According to r2SCAN, orthorhombic RuB2 has an enthalpy of formation of -0.31 eV atom⁻¹. According to r2SCAN+rVV10, YbBi2 in Cmcm has an enthalpy of formation of -0.65 eV atom⁻¹. At the r2SCAN+U level, a configurationally random alloy of Mg0.5Ni1.5GeO4 in Fd-3m shows an enthalpy of formation of -1.86 eV atom⁻¹. At the r2SCAN+U level, BaNi2(AsO4)2 in R-3 shows an enthalpy of formation of -1.84 eV atom⁻¹. At the r2SCAN level, a configurationally random alloy of AlAs0.508P0.492 in F-43m shows an enthalpy of formation of -0.68 eV atom⁻¹. According to r2SCAN+U, a configurationally random alloy of NiTaSbO6 in P4_2/mnm has an enthalpy of formation of -2.20 eV atom⁻¹. According to r2SCAN, Sr2CuO3 in Immm has an enthalpy of formation of -2.32 eV atom⁻¹. According to r2SCAN, SrCuTeF in P4/nmm has an enthalpy of formation of -2.12 eV atom⁻¹. At the r2SCAN level, calciborite (CaB2O4) in Pccn shows an enthalpy of formation of -2.94 eV atom⁻¹. In the lab, CaB2O4 (Pbcn) shows a formation enthalpy of -2030.9 kJ/mol (single crystal, 298 K). At the r2SCAN level, Ti2AlN in R3m shows an enthalpy of formation of -1.26 eV atom⁻¹. At the r2SCAN+U level, a configurationally random alloy of CaCr1.5V0.5O4 in P2_1/c shows an enthalpy of formation of -2.73 eV atom⁻¹. According to r2SCAN+rVV10, a configurationally random alloy of Ta0.25Mo0.75Se2 in P6_3/mmc has an enthalpy of formation of -0.80 eV atom⁻¹. According to r2SCAN, a configurationally random alloy of Zr0.125Hf0.875SiO4 in I4_1/amd has an enthalpy of formation of -3.45 eV atom⁻¹. At the r2SCAN+rVV10 level, a configurationally random alloy of Ga0.625In0.375Se in P6_3/mmc shows an enthalpy of formation of -0.65 eV atom⁻¹. At the r2SCAN+U level, Ca2MnSbO6 in P2_1/m shows an enthalpy of formation of -2.53 eV atom⁻¹. According to r2SCAN, Fe7Zn in I4/mmm has an enthalpy of formation of 0.01 eV atom⁻¹. According to r2SCAN, a configurationally random alloy of Cu2Cd0.25Mn0.75SiSe4 in Pmn2_1 has an enthalpy of formation of -0.50 eV atom⁻¹. At the r2SCAN+rVV10 level, a configurationally random alloy of Sb1.8Bi0.2Te3 in R-3m shows an enthalpy of formation of -0.15 eV atom⁻¹. According to r2SCAN, Ba3Sr4(BO3)3F5 in P6_3mc has an enthalpy of formation of -3.43 eV atom⁻¹. At the r2SCAN level, a configurationally random alloy of Ir0.75Al0.25F3 in R-3c shows an enthalpy of formation of -2.10 eV atom⁻¹. According to r2SCAN, a configurationally random alloy of Ta0.767Ti0.233C in Fm-3m has an enthalpy of formation of -0.80 eV atom⁻¹. According to r2SCAN, hexagonal perovskite Ba3LaRu2O9 has an enthalpy of formation of -2.45 eV atom⁻¹. According to r2SCAN, a random alloy of Lu0.25Sc0.75Ag4 in I4/m has an enthalpy of formation of -0.19 eV atom⁻¹. At the r2SCAN level, a random alloy of Sr0.938Ni0.062O in Fm-3m shows an enthalpy of formation of -2.82 eV atom⁻¹. According to r2SCAN, a configurationally random alloy of ScGa0.267Si0.733 in Cmcm has an enthalpy of formation of -0.83 eV atom⁻¹. At the r2SCAN+U level, a random alloy of LaTi0.5Pd0.5O3 in Pnma shows an enthalpy of formation of -3.02 eV atom⁻¹. According to r2SCAN+rVV10, YTe3 in Cmcm has an enthalpy of formation of -1.08 eV atom⁻¹. According to r2SCAN, a configurationally random alloy of Pt0.254Al0.746 in Fm-3m has an enthalpy of formation of -0.52 eV atom⁻¹. At the r2SCAN+U level, La2NiO4 in Cmce shows an enthalpy of formation of -3.04 eV atom⁻¹. At the r2SCAN level, Hf7TiO16 in P1 shows an enthalpy of formation of -3.70 eV atom⁻¹. At the r2SCAN+rVV10 level, a configurationally random alloy of Mn0.5Mg0.5Se in P6_3mc shows an enthalpy of formation of -1.17 eV atom⁻¹. According to r2SCAN, LaPt2ZnSi in P4/nmm has an enthalpy of formation of -1.05 eV atom⁻¹.